We ran r2SCANh on Pb₂OS [P4̄m2] and found that its calculated VBM–CBM gap is 1.0 eV.
We ran rigid-ion Morse (force field) on Zr₂GeSiO₈ [Pm] and found that its cell volume per atom is 11 Å3/atom.
When MgCd3Cu2O6 [P3m1] (+0.8% biaxial strain in the (0001) plane) is calculated with rSCAN, the density of states N(E) averaged over approximately EF ± 0.4 eV is 0.272 states/eV per atom.
When CoGe [P63/mmc] is calculated with SevenNet-l3i5 (machine-learned potential), the ΔHf is 0.3 eV atom⁻¹.
When SnSi₂Ge₃ [Imm2] (-3% axial strain along [010] at fixed cross-section) is calculated with DFT (PBEsol) (remark: doubtful: the gap is so narrow that the bands may be crossed or inverted), the calculated smallest direct gap is 0.470 eV.
When Au (gold) is calculated with DFT (PBE), the density ρ is 18.23 g/cm^3, the average nearest-neighbor distance is 2.938 Å, the lattice constant a is 4.155 Å and the average nearest-neighbor distance at the 12-coordinate Au site is 2.938 Å. When Au (Fm-3m) is measured, the density is 19.3 g/cm³ (fc cubic, 293 K) and a = 4.079 Å (298 K).
When Ag5NCl2 [R-3m] is calculated with DFT (PBEsol), the cell volume per atom is 19 Å3/atom.
When SiO₂ (silica) [P6₂22] is calculated with DFT (PBEsol), the density ρ is 2.409 g/cm^3, the average nearest-neighbor distance is 1.615 Å, the lattice constant a is 5.080 Å, the cell length c is 5.559 Å and the shortest Si nearest-neighbor distance is 1.615 Å. In experiments on it, the density is 2.53 g/cm³ (β-quartz) and a = 4.999, c = 5.459 Å (β-quartz).
We ran DFT (PBE) on TaNbP2 [Imm2] (-0.5% uniaxial strain along [100]) and found that its lattice constant a is 3.316 Å, its cell parameter along the b axis is 3.355 Å, its cell length c is 11.45 Å, its density ρ is 8.756 g/cm^3, its average nearest-neighbor distance is 2.537 Å and its shortest Nb–neighbor distance in the first coordination shell is 2.533 Å.
When GeSi₂ [P3̄m1] (uniaxial strain ε = +1.2% along [11̄00]) is calculated with DFT (PBE), the calculated smallest direct gap is 1.083 eV.
When LiPt₃B [P6/mmm] is calculated with PW91, the density of states N(E) averaged over approximately EF ± 0.2 eV is 0.312 states/eV per atom.
We ran PBE+D3(BJ) on Sn₂S₃Se [Cm] (Cm configuration, 38% heteroatomic pairs) and found that its E_rel (reference: Cm ordering, 33% unlike pairs) is 0.740 meV/atom.
We ran DFT (LDA) on LiHgP [F-43m] (+1% biaxial strain in the (111) plane) and found that its strain energy per atom is 1.442 meV/atom and its direction-averaged in-plane stress σip (positive for tension) is 1.319 GPa.
When Ta2MoLi [Fm-3m] is calculated with DFT (LDA), the Fermi-level density of states is 0.844 states/eV per atom and the average Fermi velocity is 4.073 10⁵ m/s.
We ran PBE+D3(BJ) on WReS3Te [P3m1] and found that its density ρ is 8.645 g/cm^3, its average nearest-neighbor distance is 2.454 Å, its lattice constant a is 3.283 Å, its cell length c is 12.22 Å and its average nearest-neighbor distance at the 6-coordinate Re site is 2.393 Å.
When Sr₂ZrRuO₆ [P4/mmm] is calculated with DFT (LDA), the density of states N(E) averaged over approximately EF ± 0.2 eV is 0.481 states/eV per atom and the largest local magnetic moment (spin contribution) is 0.001 Bohr magnetons.
We ran DFT (PBEsol) on Mn₃HgSTe₃ [P3m1] and found that its density ρ is 5.644 g/cm^3, its average nearest-neighbor distance is 2.589 Å, its lattice constant a is 4.340 Å, its cell length c is 14.07 Å and its mean first-shell distance at the Mn site is 2.602 Å.
We ran DFT (PBE) on NiPd [R3̄m] and found that its cell volume per atom is 13 Å3/atom.
When ScInAlN₃ [Imm2] (uniaxial strain ε = +2.4% along [001]) is calculated with AM05, the electron effective mass is 0.50 m_e.
We ran revPBE on MgZnTe₂ [P4̄m2] and found that its calculated smallest direct gap is 1.732 eV.
When NaGaS₂ [I4/mcm] is calculated with HSE06@PBE, the calculated VBM–CBM gap is 3.6 eV.
When ZnSnO₂ [P4/nmm] is calculated with r2SCAN+D3(BJ), the density ρ is 6.178 g/cm^3, the average nearest-neighbor distance is 2.057 Å, the lattice constant a is 3.848 Å, the cell length c is 7.844 Å and the average nearest-neighbor distance at the 4-coordinate Zn site is 1.999 Å.
When Ti₄C₃N [Pm3̄m] is calculated with DFT (r2SCAN), the bulk modulus K is 274 GPa.
When Tl₃SbTe₃ [R3m] is calculated with GW (G0W0 from PBE), the calculated smallest direct gap is 0.544 eV.